{"formula": "reaction Rh(acac)(cod)* → Rh(CH3C(O)CHC(CH2)O)(cod)* + H* on Rh(111) precovered with 10.2 H per nm²", "case": "1.57 nm² cell, acac: acetylacetonate, cod: 1,5-cyclooctadiene", "xc": "RPBE//rev-vdW-DF2", "E_TS(covered) − E_TS(clean), both relative to the gas phase [eV]": 0.50}
{"formula": "Mo(C₆H₆)₂(a) → Mo(C₆H₆)(a) + C₆H₆(a) on Mo(110) precovered with 4.6 × 10¹⁴ NH/cm²", "case": "1.75 nm² cell", "xc": "r²SCAN+rVV10//rev-vdW-DF2", "remark": "the same calculation in rev-vdW-DF2 missed its lab check on clean surfaces' barriers; the clean surface's value is doubtful; the saddle is mainly another motion than the bond's breaking; it binds differently on the clean surface", "E_TS(covered) − E_TS(clean), both relative to the gas phase [eV]": 1.79}
{"formula": "reaction Mo(CO)6* → Mo(CO)5* + CO* on Si-terminated tetragonal MoSi2(112) precovered with 2.4 Cl per nm²", "case": "1.65 nm² cell", "xc": "rev-vdW-DF2", "remark": "this method missed its lab check on clean surfaces' barriers; it binds differently on the clean surface; the clean surface's cell may differ in width", "E_TS(covered) − E_TS(clean), both relative to the gas phase [eV]": 0.01}
{"formula": "reaction Ni(iPr-amd)2* → Ni(CH3CH(CH2)NC(CH3)NCH(CH3)CH3)(iPr-amd)* + H* on Al/Ni-terminated NiAl(110) precovered with 7.3 CH3 per nm²", "case": "1.64 nm² cell, iPr-amd: N,N'-diisopropylacetamidinate", "xc": "rev-vdW-DF2", "remark": "this method missed its lab check on clean surfaces' barriers; the clean surface was searched harder than the layer; it binds differently on the clean surface", "E_TS(covered) − E_TS(clean), both relative to the gas phase [eV]": 1.88}